Calculated properties

Cs2LiAlCl6 (Fm-3m)
functional: DFT-PBEsol
Poisson's ratio (Hill average): 0.280
longitudinal speed of sound in a polycrystal: 3.528 km/s
transverse speed of sound in a polycrystal: 1.950 km/s
elastic Debye temperature: 221.8 K

V6WGe (Pm-3)
functional: DFT-PBEsol
Poisson's ratio (Hill average): 0.323
longitudinal speed of sound in a polycrystal: 6.057 km/s
transverse speed of sound in a polycrystal: 3.098 km/s
elastic Debye temperature: 434.6 K

Ba2SrSO6 (Fm-3m)
functional: DFT-PBEsol
Poisson's ratio (Hill average): 0.282
longitudinal speed of sound in a polycrystal: 5.911 km/s
transverse speed of sound in a polycrystal: 3.259 km/s
elastic Debye temperature: 454.9 K

SrMg2Si2 (I4/mmm)
functional: DFT-PBEsol
Poisson's ratio (Hill average): 0.223
longitudinal speed of sound in a polycrystal: 6.016 km/s
transverse speed of sound in a polycrystal: 3.594 km/s
elastic Debye temperature: 422.0 K

Mo3Ni (Pm-3n)
functional: SOGGA
Poisson's ratio (Hill average): 0.309
longitudinal speed of sound in a polycrystal: 6.532 km/s
transverse speed of sound in a polycrystal: 3.434 km/s
elastic Debye temperature: 474.4 K

Rb3RhH6 (Fm-3m)
functional: DFT-PBEsol
Poisson's ratio (Hill average): 0.249
longitudinal speed of sound in a polycrystal: 3.442 km/s
transverse speed of sound in a polycrystal: 1.989 km/s
elastic Debye temperature: 260.9 K

VAu (Pmma)
functional: DFT-PBEsol
Poisson's ratio (Hill average): 0.359
longitudinal speed of sound in a polycrystal: 4.544 km/s
transverse speed of sound in a polycrystal: 2.134 km/s
elastic Debye temperature: 291.2 K

CaSiF6 (Fm-3m)
functional: DFT (LDA)
Poisson's ratio (Hill average): 0.329
longitudinal speed of sound in a polycrystal: 6.828 km/s
transverse speed of sound in a polycrystal: 3.447 km/s
elastic Debye temperature: 471.3 K

TaPtGa (F-43m)
functional: DFT-PBEsol
Poisson's ratio (Hill average): 0.329
longitudinal speed of sound in a polycrystal: 4.635 km/s
transverse speed of sound in a polycrystal: 2.342 km/s
elastic Debye temperature: 298.8 K

VRuRhPt (Pmmm)
functional: DFT-PBEsol
Poisson's ratio (Hill average): 0.240
longitudinal speed of sound in a polycrystal: 6.322 km/s
transverse speed of sound in a polycrystal: 3.699 km/s
elastic Debye temperature: 512.2 K

Ba2ScAuO6 (Fm-3m)
functional: DFT-HSE06
Poisson's ratio (Hill average): 0.253
longitudinal speed of sound in a polycrystal: 6.045 km/s
transverse speed of sound in a polycrystal: 3.476 km/s
elastic Debye temperature: 481.9 K

Lu4NO3 (Pm-3m)
functional: DFT-PBEsol
Poisson's ratio (Hill average): 0.235
longitudinal speed of sound in a polycrystal: 5.062 km/s
transverse speed of sound in a polycrystal: 2.979 km/s
elastic Debye temperature: 422.3 K

Mg2Pt6B (Fm-3m)
functional: DFT-HSE06
Poisson's ratio (Hill average): 0.361
longitudinal speed of sound in a polycrystal: 4.285 km/s
transverse speed of sound in a polycrystal: 1.998 km/s
elastic Debye temperature: 274.2 K

Sc4NO3 (Pm-3m)
functional: DFT-HSE06
Poisson's ratio (Hill average): 0.220
longitudinal speed of sound in a polycrystal: 9.202 km/s
transverse speed of sound in a polycrystal: 5.511 km/s
elastic Debye temperature: 817.5 K

Ba2ZrNbO6 (Fm-3m)
functional: DFT-PBEsol
Poisson's ratio (Hill average): 0.273
longitudinal speed of sound in a polycrystal: 6.761 km/s
transverse speed of sound in a polycrystal: 3.776 km/s
elastic Debye temperature: 518.0 K

LaZr3N4 (Pm-3m)
functional: DFT-PBEsol
Poisson's ratio (Hill average): 0.257
longitudinal speed of sound in a polycrystal: 7.319 km/s
transverse speed of sound in a polycrystal: 4.188 km/s
elastic Debye temperature: 584.9 K

Ti3In (Pm-3n)
functional: DFT-r2SCAN
Poisson's ratio (Hill average): 0.281
longitudinal speed of sound in a polycrystal: 5.698 km/s
transverse speed of sound in a polycrystal: 3.145 km/s
elastic Debye temperature: 398.3 K

BNbO4 (F-43m)
functional: SOGGA11
Poisson's ratio (Hill average): 0.376
longitudinal speed of sound in a polycrystal: 8.492 km/s
transverse speed of sound in a polycrystal: 3.788 km/s
elastic Debye temperature: 482.5 K

Cu3SbTe4 (P-43m)
functional: SevenNet-0 (machine-learned potential)
Poisson's ratio (Hill average): 0.417
longitudinal speed of sound in a polycrystal: 3.037 km/s
transverse speed of sound in a polycrystal: 1.143 km/s
elastic Debye temperature: 125.6 K

Mo2IrNi (Cmmm)
functional: DFT-PBEsol
Poisson's ratio (Hill average): 0.292
longitudinal speed of sound in a polycrystal: 6.070 km/s
transverse speed of sound in a polycrystal: 3.288 km/s
elastic Debye temperature: 455.8 K

NiAlP (F-43m)
functional: DFT-HSE06
Poisson's ratio (Hill average): 0.349
longitudinal speed of sound in a polycrystal: 6.763 km/s
transverse speed of sound in a polycrystal: 3.253 km/s
elastic Debye temperature: 460.0 K

LiCu3TiTe4 (P-43m)
functional: HSEsol+SOC
Poisson's ratio (Hill average): 0.331
longitudinal speed of sound in a polycrystal: 3.306 km/s
transverse speed of sound in a polycrystal: 1.661 km/s
elastic Debye temperature: 191.1 K

Sc3GaN (Pm-3m)
functional: DFT-r2SCAN
Poisson's ratio (Hill average): 0.186
longitudinal speed of sound in a polycrystal: 7.508 km/s
transverse speed of sound in a polycrystal: 4.661 km/s
elastic Debye temperature: 597.5 K

CdHe2TiF6 (Fm-3m)
functional: DFT-PBEsol
Poisson's ratio (Hill average): 0.354
longitudinal speed of sound in a polycrystal: 5.673 km/s
transverse speed of sound in a polycrystal: 2.700 km/s
elastic Debye temperature: 377.9 K

Ba2ScSnO6 (Fm-3m)
functional: DFT-r2SCAN
Poisson's ratio (Hill average): 0.273
longitudinal speed of sound in a polycrystal: 6.285 km/s
transverse speed of sound in a polycrystal: 3.510 km/s
elastic Debye temperature: 477.8 K

V6CuPd (Pm-3)
functional: DFT-PBEsol
Poisson's ratio (Hill average): 0.310
longitudinal speed of sound in a polycrystal: 6.567 km/s
transverse speed of sound in a polycrystal: 3.443 km/s
elastic Debye temperature: 487.7 K

Cu3VS4 (P-43m)
functional: DFT-PBEsol
Poisson's ratio (Hill average): 0.408
longitudinal speed of sound in a polycrystal: 5.213 km/s
transverse speed of sound in a polycrystal: 2.052 km/s
elastic Debye temperature: 267.7 K

La2RhPd (Amm2)
functional: DFT-PBEsol
Poisson's ratio (Hill average): 0.391
longitudinal speed of sound in a polycrystal: 3.541 km/s
transverse speed of sound in a polycrystal: 1.497 km/s
elastic Debye temperature: 175.9 K

CsNaTa2O6 (Fm-3m)
functional: DFT-PBEsol
Poisson's ratio (Hill average): 0.243
longitudinal speed of sound in a polycrystal: 6.850 km/s
transverse speed of sound in a polycrystal: 3.992 km/s
elastic Debye temperature: 559.5 K

CdRh2Zn (Fm-3m)
functional: HISS
Poisson's ratio (Hill average): 0.330
longitudinal speed of sound in a polycrystal: 4.899 km/s
transverse speed of sound in a polycrystal: 2.468 km/s
elastic Debye temperature: 335.7 K

Zr2RhP (Amm2)
functional: DFT-PBEsol
Poisson's ratio (Hill average): 0.336
longitudinal speed of sound in a polycrystal: 5.743 km/s
transverse speed of sound in a polycrystal: 2.856 km/s
elastic Debye temperature: 369.3 K

CsO4Br (F-43m)
functional: DFT-PBEsol
Poisson's ratio (Hill average): 0.276
longitudinal speed of sound in a polycrystal: 2.398 km/s
transverse speed of sound in a polycrystal: 1.335 km/s
elastic Debye temperature: 157.2 K